Crystal, Functional, Remark, BDE(0 K) [eV]
the gas-phase dissociation AlMe2(OH) → AlMe2 + OH, ωB97M-V//ωB97X-D3(BJ), not checked against measurements, 5.68
the gas-phase dissociation NH2Cl → NH2 + Cl, B2GP-PLYP-D3(BJ)//ωB97X-D3(BJ), not checked against measurements, 2.43
gas-phase dissociation thiophene → C4H3S (SMILES [c]1ccsc1) + H, ωB97M-V//ωB97X-D3(BJ), not checked against measurements, 4.97
F atom loss from gaseous PFCl2 to form PCl2, r²SCAN-D4//ωB97X-D3(BJ), not checked against measurements, 4.91
the gas-phase dissociation SiMe2 → SiMe + CH3, CCSD(T)//ωB97X-D3(BJ), not checked against measurements, 3.13
Cl atom loss from gaseous MoCl2Br2 to form MoClBr2, PBE0-D3(BJ)//ωB97X-D3(BJ), not checked against measurements, 3.46
gas-phase dissociation GeHMeCl2 → GeHMeCl + Cl, r²SCAN-D4//ωB97X-D3(BJ), not checked against measurements, 4.13
the gas-phase dissociation GeH2(OMe2) → GeH(OMe2) + H, B2GP-PLYP-D3(BJ)//ωB97X-D3(BJ), not checked against measurements, 2.93
the gas-phase dissociation PCl2Br → PCl2 + Br, CCSD(T)//ωB97X-D3(BJ), not checked against measurements, 2.56
Cl atom loss from gaseous YCl3 to form YCl2, r²SCAN-D4//ωB97X-D3(BJ), not checked against measurements, 5.32
the gas-phase dissociation BHEt → BH + C2H5, PBE0-D3(BJ)//ωB97X-D3(BJ), not checked against measurements, 3.71
H atom loss from gaseous SiH(NH2) to form Si(NH2), B2GP-PLYP-D3(BJ)//ωB97X-D3(BJ), not checked against measurements, 3.11
dissociation of gaseous SnCl(OH)2 into SnCl(OH) and OH, B2GP-PLYP-D3(BJ)//ωB97X-D3(BJ), not checked against measurements, 1.68
the gas-phase dissociation Al(NMe2)3 → Al(NMe2)2 + NMe2, B2GP-PLYP-D3(BJ)//ωB97X-D3(BJ), not checked against measurements, 3.97
homolytic cleavage of the Au–H bond in gaseous AuH, CCSD(T)//ωB97X-D3(BJ), not checked against measurements, 3.10
Br atom loss from gaseous PBr2 to form PBr, PBE0-D3(BJ)//ωB97X-D3(BJ), not checked against measurements, 2.75